1. NiOsP in Pnma: r2SCAN energy of formation -0.18 eV per atom
2. RbLa<sub>2</sub>AgSe<sub>4</sub> in R-3m: r²SCAN+rVV10 energy of formation -1.77 eV per atom